Calculations on monoclinic zinc pyroarsenate (Zn2As2O7) (C2/m, no. 12) with PBE0 yield a calculated minimum vertical band gap of 4.930 eV.